Calculated properties

When an O atom (bonded to 1 In, 1 Ga and 1 Zn; 3.00 Å from the defect) at interstitial H (charge +1; as a hydroxyl; nearest metals Ga at 2.5 Å, Ga at 2.6 Å, Zn at 2.6 Å, In at 2.7 Å and Ga at 2.9 Å) in amorphous InGaZnO4 of low density (5.24 g/cm³) is calculated with r²SCAN (remark: not checked against measurements; a learned potential made the glass; without the cell's charged background, about 0.2 eV higher per unit of positive charge; with the core hole its sign may differ), the initial-state O 1s binding-energy shift (relative to its element's mean in the defect-free film) is -0.50 eV and the initial-state O 1s binding-energy shift (relative to the same atom without the defect) is 0.01 eV.